Computed values

Crystal  Space group  Case  Functional  Remark  Result
NdCu2Zn9 (110) surface  No. 141  slab: large  RPBE  -  E_ad of H using RPBE -0.119 eV
ZrZn2Ge2 (151) surface  No. 63  -  RPBE  -  E_ad of H using RPBE 0.04 eV
α-tantalum hemicarbide (01-11) surface  -  -  RPBE  -  E_ad of H using RPBE -1.24 eV
Heusler Co2FeSn (110) surface  No. 225  -  RPBE  -  E_ad of H using RPBE -0.56 eV; ΔE_OH* (RPBE) -0.26 eV; difference in adsorption energy (H minus OH) calculated with the RPBE functional -0.30 eV
GaHf3N2 (10-10) surface  No. 194  -  RPBE  -  E_ad of H using RPBE -0.56 eV; E_ad of S using RPBE -2.57 eV; RPBE adsorption energy of H relative to that of S 2.00 eV
Cu5Sn2S7  C2  (112) surface  RPBE  -  E_ad of H using RPBE -0.69 eV; ΔE_OH* (RPBE) 0.30 eV; difference in adsorption energy (H minus OH) calculated with the RPBE functional -0.98 eV
LaNi4As2 (211) surface  No. 136  -  RPBE  -  E_ad of H using RPBE -0.55 eV; ΔE_CH3* (RPBE) 0.73 eV; difference in adsorption energy (H minus CH3) calculated with the RPBE functional -1.28 eV
La4SbTe7 (001) surface  No. 115  -  RPBE  -  E_ad of H using RPBE 0.91 eV
LaNi2Cu2Al (110) surface  No. 65  -  RPBE  -  E_ad of H using RPBE -0.70 eV; E_ad of S using RPBE -2.54 eV; RPBE adsorption energy of H relative to that of S 1.85 eV
TaMoTe4  Pmn21  (001) surface  RPBE  -  E_ad of H using RPBE 0.41 eV
Ga3Se4 (100) surface  No. 215  -  RPBE  relaxed again to a volume 11% larger than its try's  E_ad of H using RPBE 0.70 eV; ΔE_OH* (RPBE) 0.47 eV; difference in adsorption energy (H minus OH) calculated with the RPBE functional 0.22 eV
Nd3CuSnSe7 (10-10) surface  No. 173  -  RPBE  -  E_ad of H using RPBE 0.58 eV
InAsTe3 (001) surface  No. 11  -  RPBE  -  E_ad of H using RPBE 0.80 eV
Cu2HgSiTe3S (010) surface  No. 8  -  RPBE  relaxed again to a volume 10% larger than its try's  E_ad of H using RPBE 0.68 eV
InGeTe (0001) surface  No. 166  -  RPBE  -  E_ad of H using RPBE 1.64 eV
zirconium disulfide (ZrS2)  No. 227  (100) surface  RPBE  -  E_ad of H using RPBE 0.10 eV